Computed values

[PBEsol] Nb₃TaGa₄O₁₆ (I4̄2m, tetragonal): m_h* (harmonic average over directions) = 1.238 m0, Voigt–Reuss–Hill shear modulus = 49.53 GPa, aggregate Young's modulus Y (VRH) = 136.2 GPa, highest Γ-point phonon frequency of the simulation cell = 914.3 1/cm, energy relative to the composition-weighted average of GaNbO₄ and GaTaO₄ in their I4̄m2 forms = 0.192 meV atom⁻¹